Computed values

LAK on r²SCAN geometries gives a Zn atom (bonded to 5 O; 3.63 Å from the defect) at an O vacancy holding one H (charge -1; as H on metal; the missing O was bonded to 1 In, 1 Ga and 2 Zn; nearest metals Ga at 1.9 Å, Zn at 2.0 Å, Zn at 2.3 Å, In at 2.9 Å and Zn at 3.5 Å) in a-In–Ga–Zn–O with cation ratio In:Ga:Zn = 1:3:6 (remark: such values missed their lab check; a learned potential made the glass; it may ionize in a larger cell; metals trap two of the electrons, and in HSE06 such forms are almost never as stable as charge +1) a ⁶⁷Zn NQCC (C_Q) of 12.9 MHz.
HSE06 on r²SCAN geometries gives a Zn atom (bonded to 4 O; 3.46 Å from the defect) at interstitial H (charge -1; as a hydroxyl; nearest metals Ga at 2.5 Å, Zn at 2.6 Å, Zn at 2.6 Å, In at 2.6 Å and Zn at 2.7 Å) in a-In–Ga–Zn–O with cation ratio In:Ga:Zn = 1:1:4 (remark: such values missed their lab check; a learned potential made the glass; it may ionize in a larger cell; metals trap two of the electrons, and in HSE06 such forms are almost never as stable as charge +1; the sign means little, as η is near 1) a ⁶⁷Zn NQCC (C_Q) of -18.3 MHz.